Calculated properties

formula  case  theory  remark  ¹⁷O quadrupolar coupling constant C_Q [MHz]
indium zinc oxide (amorphous, 1 In per 1 Zn)  O atom (bonded to 1 In and 3 Zn at 1.93 to 2.25 Å), quenched, defect-free, sample ID 3  HSE06 on r2SCAN geometries  such values missed their lab check; a learned potential made the glass  2.66